Calculated properties

Within SevenNet-l3i5 (machine-learned potential), GeSi<sub>2</sub>C<sub>2</sub>Sn(100) surface (Imm2, #44) (d<sub>slab</sub> = 9.3 Å) is found to have an E<sub>surf</sub> of 1.25 J m⁻².
The (110) surface plane of orthorhombic tridymite (silicon dioxide) (C222<sub>1</sub>, #20) (d<sub>slab</sub> = 4.4 Å) was studied in PBE, where its E<sub>surf</sub> equals 0.53 J m⁻². When SiO2 (phase not stated) is measured, the mean surface energy is 0.307 J/m² (silica).
Within PET-MAD-S 1.6+D3(BJ) (machine-learned potential), KCsGeF<sub>6</sub> (P3m1, #156) is found to have a heat of formation of -3.03 eV/atom.
Within PBEsol, the (110) surface of MnAu4 (I4/m) (13.6 Å film) is found to have a mean NN distance of 2.765 angstrom, a film thickness measured between the outermost atomic centers of 12.43 angstrom and a shortest nearest-neighbor distance of 2.694 angstrom.